Calculated properties

According to HSE06-D3(BJ)//r2SCAN+rVV10, the reaction SiMe3(NMe2) → SiMe3* + NMe2* (dissociative adsorption) on bare α-quartz SiO2(0001), closed by siloxane bridges (1.44 nm² slab cell) (remark: r2SCAN+rVV10 missed its lab check on barriers; may be largely strain) has an activation barrier from the adsorbed state of 3.53 eV, an ETS − E(separated reactants) of 2.93 eV, a barrier for the reverse reaction of 0.11 eV and an energetic span δE, max(Ej − Ei) with state j after state i of 3.53 eV.